DFT results

Pd4Hg3 (Immm); r2SCAN; average volume per atom: 17 A^3/atom